Computed values

optB88-vdW on rev-vdW-DF2 geometries run on bare Co(0001) substrate, ordered monolayer of the amine C4H11N (R-NH2 → RNH2*, R = butyl), coverage 3.81 molecules nm⁻², 1 per surface cell (remark: not checked against measurements; noisy by about 0.05 eV) finished: Φ_bare = 5.23 eV
RPBE on r2SCAN geometries run on Ge on W's site in amorphous WN, mean over sites (remark: not checked against measurements; a learned potential made the glass; some hops don't start from their lowest state; only 1 site gave a value; sites were chosen for an easy hop of the host's atom) finished: activation energy of the vacancy hop relative to that of W itself (difference in barriers minus vacancy binding) = -1.30 eV